Compound  System  Method  Remark  E_seg,FS (interstitial site in bulk NiAl, solute on the NiAl fracture surface, negative if favourable) [eV]
interstitial F at the NiAl(110)/Ru(0001) coincidence interface  1 solute per 0.93 nm², 8:15 surface unit cell match, twist angle 30°, Ru strain -0.2% and -2.2%  r2SCAN meta-GGA  not checked against measurements; an idealized interface, with no sites tried inside the Ru; the conductor would break within itself first  -3.84